Calculated properties

* Sn4GeS5Se5 [Cm], two-dimensional structure, 2 layers: vdW-DF3-opt1 theoretical min. direct gap 0.442 eV
* SrCl4 [P-1], Te incorporated on the Cl sublattice (site 3 of 4), 1 in 24: MS2 net spin magnetic moment per cell 1 μ_B, maximum local spin moment 0.461 μ_B
* AgGaAl5 [P4/mmm], Hg incorporated on the Ga sublattice, 1 in 4: DFT-r2SCAN density of states N(E) averaged over approximately EF ± 0.4 eV 0.374 states/eV per atom
* (100) NbIr2Cu surface [I4/mmm], 7.9 Å film: DFT-PBEsol surface energy γ 3.02 J m-2
* Ir3Si [I4/mcm]: DFT (LDA) density of states N(E) averaged over approximately EF ± 0.4 eV 0.610 states/eV per atom
* tetragonal zircon BiVO4: DFT-PBEsol compression modulus 122 GPa; vs experimental value: BiVO4 (C2/c): bulk modulus 150 GPa
* (10-10) URhIn surface [P-62m], 18.5 Å film: DFT-PBEsol theoretical VBM–CBM gap 0.00 eV
* KNbO3 [P4mm], Ge incorporated on the Nb sublattice, 1 in 8: DFT-r2SCAN substitution energy E_sub 6.92 eV
* Ba2Ti6O13 [C2/m], Y incorporated on the Ba sublattice, 1 in 4: DFT-r2SCAN (remark: doubtful: the result may have an error that comes from the set-up or the analysis) average distance from the impurity site to the 11 nearest atoms 2.671 Å
* (100) V4Al3 surface [I4/mmm], 4.7 Å film: DFT-HSE06 (remark: doubtful: it includes the strain energy of another functional's geometry) surface energy γ 2.45 J m-2
* (001) α-Rb2Te surface, 10.9 Å film: DFT-HSE06 ionization potential 3.59 eV; vs experimental value: Rb2Te (phase not stated): ionisation energy 3.7 eV (photoemission threshold)
* BaH2At [Cm], neutral At vacancy (7-fold site), 32-atom cell: BEEF-vdW theoretical largest spacing between adjacent energy levels near the Fermi level 2.156 eV, theoretical energy separation between the highest filled and lowest empty states 0.426 eV
* Hf5Ti2C3N4 [R3m]: PET-OMAD-S (machine-learned potential) VRH shear modulus G 163.5 GPa, modulus of elasticity (Hill average) 400.5 GPa, elastic stiffness coefficient c11 452.4 GPa, elastic stiffness coefficient c12 123.8 GPa, elastic stiffness coefficient c13 154.2 GPa, elastic stiffness coefficient c33 415.2 GPa
* (110) YScAg4 surface [P4/mmm], 10.1 Å film: r2SCAN+rVV10 E_vac − EF 3.89 eV
* CoAs2O6 [P-31m]: DFT-HSE06 (remark: not the ground state) magnetic moment per atom 0.33 μB/atom
* Ti6FeIn2 [P-62m], Hf incorporated on the Ti sublattice (13-fold site), 1 in 18: DFT-r2SCAN substitution energy E_sub 0.05 eV